{"compound": "interstitial H at the Σ9 (221)[1-10] symmetric tilt grain boundary in fluorite CoSi2", "system": "0.79 solute atoms per nm²", "method": "RPBE", "remark": "not checked against measurements", "segregation energy relative to the equivalent site in bulk CoSi2 (negative if bound), most stable site [eV]": -0.63}